{"formula": "Ta2Nb", "sg": "I4/mmm", "case": "(100) surface, 11.5 Å film", "xc": "r²SCAN", "mean nearest-neighbour (NN) spacing [Å]": 2.791, "film thickness (nucleus to nucleus) [Å]": 9.693, "separation of the closest pair of atoms [Å]": 2.722}
{"formula": "Sc₂PtSn", "case": "thin (110)-oriented layer, about 9 Å thick (on the ordered crystal's own axes), with Y for the outermost Sc", "xc": "GGA-PBEsol", "mean nearest-neighbour (NN) spacing [Å]": 2.827, "vertical height h between the lowest and highest atoms [Å]": 7.334, "substituent–host nearest-neighbor distance in the film [Å]": 2.880}